First-principles data

r2SCAN+rVV10 predicts that a surface Ir atom (bonded to 9 Ir, and to Cl of the adsorbate; level with the adsorbate-free surface's top heavy atom; one of 3 alike) beside reacted SiHCl3 (split into Cl2Si (on Ir), H (on Ir) and Cl (on Ir)) on clean Ir(111) (adsorption density 0.98 nm⁻²) (remark: other products may be lower) has a smallest bonded Ir–Ir distance of 2.64 Å, an Ir-Ir bond length (max) of 2.78 Å and a substrate–adsorbate bond distance d(Ir–Cl) of 2.49 Å.